Computed values

At the G0W0@ωB97X-D3(BJ)//ωB97X-D3(BJ) level, gaseous VOF (name: fluorooxovanadium) (remark: not checked against measurements) shows a binding energy of occupied level 1 (counted from the highest, with levels of like energy grouped) of 9.3 eV, a binding energy of occupied level 2 (counted from the highest, with levels of like energy grouped) of 12.0 eV, a binding energy of occupied level 3 (counted from the highest, with levels of like energy grouped) of 12.3 eV, a binding energy of occupied level 4 (counted from the highest, with levels of like energy grouped) of 14.0 eV, a binding energy of occupied level 5 (counted from the highest, with levels of like energy grouped) of 14.9 eV and a binding energy of occupied level 6 (counted from the highest, with levels of like energy grouped) of 27.6 eV.
At the r2SCAN meta-GGA level, He migration by the interstitial mechanism in Ta (space group P42/mnm) (at the highest saddle for diffusion along [001], He next to 5 Ta) shows a Bader charge of He of -0.21 e and a Bader volume of He of 4.0 Å³.
According to LAK on r²SCAN geometries, an O atom (bonded to 3 Ga at 1.84 to 1.93 Å) in amorphous In-Ga-O with In:Ga = 1:2 (pristine structure from quench run 7) (remark: such values missed their lab check; a learned potential made the glass) has a quadrupole coupling C_Q of ¹⁷O of 6.29 MHz.
According to HISS, N on Si's site with added H near the interface of nitrided SiO2 on 4H-SiC(11-20) (4H-SiC side, 2.3 Å from interface no. 1) (remark: one site in one model; shallow levels aren't counted; the passivant doesn't stay bonded at the defect; includes a wider rearrangement of the stack; its depth differs with its charge) has a stable charge with the Fermi level at the VBM of 4H-SiC of 2 e and a stable charge with the Fermi level at the CBM of 4H-SiC of 0.00 e.
According to optB88-vdW//rev-vdW-DF2, the reaction Rh(acac)(cod)* → Rh(cod)* + acac* on Rh(211) precovered with 5.6 CH3 per nm² (1.78 nm² cell, acac: acetylacetonate, cod: 1,5-cyclooctadiene) (remark: the same calculation in rev-vdW-DF2 missed its lab check on clean surfaces' barriers; the barrier may be too high, as the path starts above the reactants' lowest state; DFT didn't follow the whole path) has an activation barrier from the adsorbed reactant of 0.22 eV and an energy of the transition state relative to the gas-phase reactant of -0.89 eV.
At the HISS level, a Fe atom occupying a B lattice site (Fe<sub>B</sub>) in BN (space group F-43m, cubic) (overall spin moment 5 μB when the defect charge is 0, 4 μB when it is -1) shows a mass-weighted displacement ΔQ between the charge states (0/-1) of 0.37 amu^½ Å and a largest displacement of an atom between the charge states (0/-1) of 0.03 Å.
According to HISS, interstitial B in the Si<sub>4</sub>O<sub>5</sub>N<sub>2</sub>/Si(001) interface region (0.5 Å into the amorphous Si4O5N2 from interface 2, bonded to 1 O + 2 Si at charge +1, bonded to 1 N + 1 O + 1 Si at charge -1, Fermi level at the VBM of Si, against α-rhombohedral B) (remark: one site in one model; its depth differs with its charge; not checked against measurements) has a formation energy (charge +1) of 1.16 eV.
According to PBEsol ΔSCF on r²SCAN+rVV10 geometries, an N atom (bonded to 2 C and Mo; one of 2 alike) of intact adsorbed Mo(NMe2)4 on amorphous HfO<sub>2</sub> with a surface OH density of 6.7 nm⁻² (adsorption density 0.84 nm⁻²) (remark: its lab check passed, but had no case like this; one small patch, and a learned potential made the glass; a lower magnetic state wasn't used; at best metastable, as a reacted form is lower) has a core-level N 1s binding energy (from the vacuum level of the adsorbate-free surface, calibrated to one measured line) of 402.71 eV.
According to r2SCAN meta-GGA, the Ge-F pair (Ge<sub>Ga</sub>–F<sub>N</sub>) in alpha-GaN (charge +1, Cs symmetry, atom: the defect's F, with 3 Ga as neighbours) has an on-site force constant (stiffest axis, with all other atoms held) of 7.80 eV/Å², an on-site force constant (middle axis, with all other atoms held) of 7.31 eV/Å² and an on-site force constant (softest axis, with all other atoms held) of 5.76 eV/Å².
At the r²SCAN on HSE06 geometries level, a W interstitial (W<sub>i</sub>) in α-Al<sub>2</sub>O<sub>3</sub> (charge +2, spin 1, about S6 symmetry, nucleus: Al with 6 O at 1.78 to 2.18 Å, 2.31 Å from the atom with the most spin, mean of 2 alike) (remark: the isotropic part lacks core polarization) shows an isotropic ²⁷Al hyperfine coupling a of -22.8 MHz and an axial ²⁷Al hyperfine coupling b (A∥ = a + 2b) of 0.32 MHz.
At the RPBE on r²SCAN geometries level, Ga migration by the vacancy mechanism in ScAl (space group Pm-3m) (on Al's site, paired with a vacancy of Al) (remark: not checked against measurements) shows a solute-vacancy binding energy (positive if they attract) of 0.07 eV.
At the detailed balance with unit sticking on RPBE//rev-vdW-DF2 level, TaH3Cp2 adsorbed on N-terminated ε-TaN(10-11) (remark: the same calculation in rev-vdW-DF2 missed its lab check on binding energies; an adsorbate's ring lies on the surface, and has nearly left its metal) shows a log10 of the desorption rate constant in s⁻¹ (200 °C) of 3.3, a log10 of the desorption rate constant in s⁻¹ (300 °C) of 5.9 and a log10 of the desorption rate constant in s⁻¹ (400 °C) of 7.8.